DFT results

1. NbMoReS6 (niobium molybdenum rhenium sulfide), freestanding sheet: PBE valence band maximum below the vacuum level 5.64 eV
2. MoIr intermetallic (R-3m), (10-10) surface plane, 6.3 Å thick: r2SCAN+rVV10 (remark: doubtful: it includes the strain energy of another functional's geometry) surface energy γ 3.30 J/m^2
3. A15 Cr3Si, Al dopant on a Si site, substitution level 1/8: MACE-MPA-0 (machine-learned potential) substitutional energy 1.10 eV
4. Sc4AlN5 (scandium aluminum nitride) (C2/m), (110) surface plane, 8.8 Å thick: PBEsol surface energy γ 2.91 J/m^2
5. Ga2Cu intermetallic (Fm-3m), (110) surface plane, 4.1 Å thick: PBEsol surface energy γ 1.03 J/m^2
6. Ni4InSb (nickel indium antimonide) (P-6m2), (11-20) surface plane, 6.3 Å thick: LDA work function Φ 4.89 eV
7. MgZn3Te4 (magnesium zinc telluride) (Pmm2), Sb dopant on a Zn site (site 2 of 2), substitution level 1/12: PBEsol substitutional energy 2.61 eV
8. SrYCoO4 (strontium yttrium cobalt oxide) (I4mm), (100) surface plane, 5.5 Å thick: PBEsol work function Φ 3.38 eV
9. Al3P2As (010) (Imm2), 17.6 Å thick: r²SCAN valence band maximum below the vacuum level 5.72 eV
10. Cr2ICl2Br3, freestanding sheet: LDA hole effective mass (harmonic mean over directions) 3.626 m0, largest on-site spin moment 3.156 μ_B
11. KBiS2 (potassium bismuth sulfide) (R-3m), (11-20) surface plane, 4.2 Å thick: r²SCAN electron affinity (EA) 1.93 eV
12. ScAlN2 (scandium aluminum nitride) (P4/mmm), (110) surface plane, 15.0 Å thick: r²SCAN surface energy γ 1.11 J/m^2